Formula	Symmetry	System	Functional	Remark	Result
VRu3	-	thin (111)-oriented layer, ~9 Å thick, outermost Ru replaced by Ir	DFT (PBEsol)	doubtful	N(E) within ~0.2 eV of EF 1.065 states/eV per atom
HfIrCoIn	F-43m	-	PBEsol+DMFT	-	largest paramagnetic-state d-shell local moment at long times 0.781 μ_B; maximum short-time (τ = 0) d-shell moment 1.540 μ_B; QP mass enhancement 2.459
YCrPt6	P4/mmm	neutral Pt vacancy (next to 4 Cr and 8 Pt), 32-atom cell, from the pure elements	DFT (PBEsol)	-	formation energy E_f 2.01 eV
BaCu3O4	Cmmm	-	vdW-DF2	doubtful: the moment doesn't fit the electron count, so bands are partly filled on this k-mesh	largest single-site spin moment (m_max) 0.299 μ_B
La5Ru3Ga2	I213	Pb replacing Ga (Pb_Ga), 1 out of 8	HSE06 hybrid DFT	-	calculated gap between the highest occupied and lowest unoccupied levels 0.000 eV
CuAgP2Se2	Pmc21	-	r2SCAN meta-GGA	-	volume per atom 21.0 Å^3/atom
LaPd2SbP(100) slab	P4/nmm	slab thickness = 6.7 Å	DFT-LDA	-	workfunction 4.32 eV
Zr2TiPt4Si4	Immm	-	HSE06 hybrid DFT	-	E_f -1.09 eV atom⁻¹
Mg2Nb2O7	P-1	neutral Mg-on-Nb antisite defect (Mg_Nb) (6-fold site), periodic cell with 44 atoms	HSE06 hybrid DFT	-	average outward relaxation of the first-neighbor shell around the defect 0.016 Å; greatest distance moved by any host atom 0.496 Å
BaPdZnAl	R3m	neutral Zn-on-Al antisite defect (Zn_Al), 32-site supercell, all Δμ = 0 relative to the elemental phases	r2SCAN meta-GGA	-	formation energy E_f 0.28 eV
TaNb4Cu4Si4	I4/m	Zn replacing Cu (Zn_Cu), 1 out of 8	DFT-LDA	doubtful: it includes the strain energy of another functional's geometry	substitution energy E_sub 0.22 eV
In4GaTe3Se2	C2/m	neutral Ga-on-In antisite defect (Ga_In) (site 1 of 2), periodic cell with 30 atoms	DFT (PBEsol)	-	N(E) within ~0.4 eV of EF 0.434 states/eV per atom
K2TlSbCl6	R3	neutral vacancy on the K sublattice (V_K) (site 2 of 2), periodic cell with 30 atoms	r2SCAN+D3(BJ)-ATM	doubtful: the moment doesn't fit the electron count, so bands are partly filled on this k-mesh	net μ_spin per cell 0.778 μ_B; largest single-site spin moment (m_max) 0.153 μ_B
Sc2InGaO6	R3	neutral vacancy on the In sublattice (V_In), periodic cell with 40 atoms	HSEsol	-	calculated largest gap near EF 2.802 eV; calculated gap between the highest occupied and lowest unoccupied levels 1.877 eV; net μ_spin per cell 3 μ_B; largest single-site spin moment (m_max) 0.583 μ_B
HfIr2Zn(110) slab	Fm-3m	slab thickness = 11.0 Å	PET-OMat-S (machine-learned potential)	-	surface energy σ 1.90 J/m²
ScFeIrRh	F-43m	neutral Ir-on-Sc antisite defect (Ir_Sc), periodic cell with 32 atoms	DFT (PBEsol)	-	N(E) within ~0.4 eV of EF 0.847 states/eV per atom; spin polarization around the Fermi energy -45.41 %; net μ_spin per cell 34.61 μ_B; largest single-site spin moment (m_max) 3.190 μ_B
AcLaS4	Cm	-	PET-OMat-S (machine-learned potential)	-	bulk modulus K 58 GPa
Mg2Sn5	P4/mbm	(101) surface, 7.7 Å film	DFT-LDA	-	workfunction 4.11 eV
2H-niobium disulphide	-	Ca replacing Nb (Ca_Nb), 1 out of 8	r2SCAN+D3(BJ)	-	cell parameter a 3.399 Å; c lattice constant 11.80 Å; mean dopant–neighbour distance over the 6 closest atoms 2.651 Å; ΔV/V (per-atom volumes) 2.864 %
Pd5Au4Ag2	P-1	-	SG4	-	N(E) within ~0.4 eV of EF 0.730 states/eV per atom
Cu2CdGeSTe3	Cm	Br replacing Te (Br_Te) (site 1 of 2), 1 out of 12	DFT (PBEsol)	-	substitution energy E_sub 0.00 eV
CoPt3CuNi3	C2	-	MACE-MPA-0 (machine-learned potential)	-	transverse wave speed cT in a polycrystalline solid 2.395 km/s; θD from the mean sound velocity 340.2 K
InGa4Al3As8	Pm	Si replacing Ga (Si_Ga) (site 4 of 4), 1 out of 16	r2SCAN meta-GGA	-	cell parameter a 7.025 Å; lattice constant b 4.058 Å; c lattice constant 13.43 Å; mean dopant–neighbour distance over the 4 closest atoms 2.419 Å; ΔV/V (per-atom volumes) 0.390 %
Co2Rh4Ni5	P-1	-	MACE-MPA-0 (machine-learned potential)	-	polycrystalline shear modulus in the Voigt-Reuss-Hill approximation 103.0 GPa; Young's modulus (Voigt–Reuss–Hill average) 267.9 GPa; frequency of the highest optical mode at Γ in the computed cell 238.2 cm-1; mixing enthalpy with respect to P-1 Rh6Ni5 and P-1 Co6Ni5 14.91 meV per atom; VRH Poisson's ratio 0.301; speed of sound (longitudinal, polycrystalline) 6.004 km/s